DFT results

We ran r2SCAN+SOC on Ge substituting for C (next to 4 Sn) in SnSi3C in Imm2 (1 in 10) and found that its DOS within ~0.4 eV of EF is 0.075 states/eV per atom.

We ran GGA-PBEsol on rhombohedral Ca₄Zn₃Sn(101̄0) in R3̄m (d_slab = 7.5 Å) and found that its work function Φ is 3.05 eV.

We ran r2SCAN+SOC on a neutral Pt vacancy (next to 12 Pt) in ScPt7 in Fm-3m (32-atom cell) and found that its DOS within ~0.4 eV of EF is 0.950 states/eV per atom.

We ran r²SCAN on orthorhombic Ag₂TlAsS₄(100) in I222 (d_slab = 10.0 Å) (remark: doubtful: the cells may differ in a second way, such as a distortion that only some of them made, so their differences needn't come from the stated change) and found that its γ_surf is 0.22 J/m².

When monoclinic BaZrWN₄(100) in P2₁/m (d_slab = 10.9 Å) is calculated with HSE12s, the theoretical direct band gap is 2.388 eV.

When an Ag atom occupying a Nb lattice site (Ag_Nb) in hexagonal NbAu₂ in P6/mmm (1 of 9 replaced) is calculated with r2SCAN+SOC (remark: doubtful), the ΔE_sub is 1.31 eV.

When rhombohedral Pb₄SnSSe₄ in R3m is calculated with revTPSS (remark: doubtful: it includes the strain energy of another functional's geometry), the E_f is -0.55 eV atom⁻¹.

We ran HSE on a sheet of ordered GaTe₀.₅Se₀.₅ and found that its cell parameter a is 3.943 Å, its b is 6.794 Å and its vertical distance between the top and bottom atoms is 5.112 Å.

When a Fe atom occupying a Mn lattice site (Fe_Mn) (site 1 of 3) in rhombohedral MnGa in R3̄m (1 of 13 replaced) is calculated with r2SCAN+rVV10, the DOS within ~0.4 eV of EF is 0.597 states/eV per atom, the spin polarisation in the vicinity of the Fermi level is -44.69 %, the total spin magnetic moment of the cell is 40.8 μ_B and the largest local magnetic moment (spin contribution) is 3.479 μ_B.

We ran r²SCAN on hexagonal Zr₃In in P6₃/mmc and found that its theoretical band-gap energy is 0.00 eV.

When a Pb atom occupying a Bi lattice site (Pb_Bi) in triclinic Pd₃Bi₂MnO₈ in P1̄ (1 of 4 replaced) is calculated with r2SCAN-L (remark: doubtful: it includes the strain energy of another functional's geometry), the ΔE_sub is -0.18 eV.

When trigonal In₄PAsSb₂(112̄0) in P3m1 (d_slab = 4.4 Å) is calculated with GGA-PBEsol, the conduction band minimum below the vacuum level is 3.65 eV.